DFT results

* orthorhombic KNaPdS2 (potassium sodium palladium sulfide) (space group Cmc21), (010)-oriented surface, 11.0 Å film: DFT-HSE06 electron affinity 2.96 eV